Computed values

interstitial O near the interface of SiO$_{2}$ on the polar faces of 4H-SiC, 0.4 Å into the amorphous SiO2 from interface 2, the C face, (000-1), of 4H-SiC against SiO2, bonded to 1 C + 1 Si at charge +1, bonded to 3 Si at charge -2
functional: TASK
remark: one site in one model; shallow levels aren't counted
q(E$_{F}$ = E$_{VBM}$), 4H-SiC: 0.00 e
defect charge state with the Fermi level at the conduction band edge of 4H-SiC: -2 e